compound; case; functional; remark; result
SiH3(NiPr2) adsorbed on amorphous HfO2 with 6.7 OH per nm²; coverage 0.84 per nm², intact; r2SCAN+rVV10; one small patch, and a learned potential made the glass; "surface deformation energy 0.05 eV; adsorbate deformation energy 0.03 eV; interaction energy of the deformed adsorbate and surface -1.09 eV; nonlocal vdW term of the adsorption energy -0.62 eV"
GeH4 on am-Al2O3 with a surface OH concentration of 7.2×10¹⁴ cm⁻²; molecular adsorbate, areal density 0.90 nm⁻²; r2SCAN+rVV10; "one small patch, and a learned potential made the glass; the surface is metastable, as it has a lower form"; "surface deformation energy 0.01 eV; adsorbate deformation energy 0.01 eV; interaction energy of the deformed adsorbate and surface -0.42 eV; nonlocal vdW term of the adsorption energy -0.21 eV; ΔZPE_ads 0.04 eV; highest harmonic wavenumber of the adsorbate 2188 cm^-1"
trimethylsiloxy-functionalized α-cristobalite SiO2(101) (2.4 OSiMe3 and 2.4 OH per nm²) with adsorbed CO; molecular adsorbate, areal density 0.61 nm⁻²; r2SCAN+rVV10; one of several forms of this termination; "surface deformation energy 0.04 eV; adsorbate deformation energy 0.00 eV; interaction energy of the deformed adsorbate and surface -0.32 eV; nonlocal vdW term of the adsorption energy -0.14 eV; ΔZPE_ads 0.04 eV; highest harmonic wavenumber of the adsorbate 2202 cm^-1"
C2H4 on an otherwise clean Ru(0001) surface; molecular adsorbate, areal density 0.99 nm⁻²; r2SCAN+rVV10; -; "surface deformation energy 0.14 eV; adsorbate deformation energy 1.41 eV; interaction energy of the deformed adsorbate and surface -3.24 eV; nonlocal vdW term of the adsorption energy -0.34 eV; ΔZPE_ads -0.01 eV; highest harmonic wavenumber of the adsorbate 3119 cm^-1"
Ta(NMe2)5 adsorbed on Mo(110), with half a layer of O in threefold hollows (2×1); molecular adsorbate, areal density 0.89 nm⁻²; r2SCAN+rVV10; at best metastable, as a reacted form is lower in r2SCAN+rVV10; "surface deformation energy 0.04 eV; adsorbate deformation energy 0.14 eV; interaction energy of the deformed adsorbate and surface -1.58 eV; nonlocal vdW term of the adsorption energy -1.04 eV"
N2 adsorbed on the hydroxylated (110) surface of rutile SnO2 carrying 4.7 terminal and 4.7 bridging OH per nm²; molecular adsorbate, areal density 0.78 nm⁻²; r2SCAN+rVV10; -; "surface deformation energy 0.01 eV; adsorbate deformation energy 0.00 eV; interaction energy of the deformed adsorbate and surface -0.16 eV; nonlocal vdW term of the adsorption energy -0.10 eV; ΔZPE_ads 0.02 eV; highest harmonic wavenumber of the adsorbate 2429 cm^-1"
MeSO3H adsorbed on TiN(111), with a full layer of NH in the places of the next N; coverage 1.08 per nm², intact; r2SCAN+rVV10; "an idealized termination; at best metastable, as a reacted form is lower in r2SCAN+rVV10"; "surface deformation energy 0.24 eV; adsorbate deformation energy 0.13 eV; interaction energy of the deformed adsorbate and surface -1.16 eV; nonlocal vdW term of the adsorption energy -0.31 eV"
CH4 on 1 ML H-capped Si(111) (one H atop each top Si); molecular adsorbate, areal density 0.87 nm⁻²; r2SCAN+rVV10; -; "surface deformation energy 0.00 eV; adsorbate deformation energy 0.00 eV; interaction energy of the deformed adsorbate and surface -0.08 eV; nonlocal vdW term of the adsorption energy -0.07 eV; ΔZPE_ads 0.02 eV; highest harmonic wavenumber of the adsorbate 3145 cm^-1"